Formula	Case	Method	Remark	First moment of the majority-spin Re d-derived conduction-band level, measured from the VBM [eV]	Bottom edge of the Re d level (majority spin) in the CB relative to the VBM [eV]	Maximum energy of the majority-spin Re d-like conduction-band resonance above E_VBM [eV]	Occupancy of the majority-spin Re d-like state in the CB [%]	Localization on Re of the majority-spin Re d level in the CB [%]
ZnO (P63mc) at a doping level of 1.2×10²¹ cm⁻³ (2.78% substitution of Zn by Re)	neutral-dopant supercell, cell held at the pristine r2SCAN lattice, point symmetry 1 at the site, spin-orbit coupling omitted	r²SCAN	not checked against measurements; another form is close in energy, and other methods may prefer it	3.17	3.05	3.30	0.0	54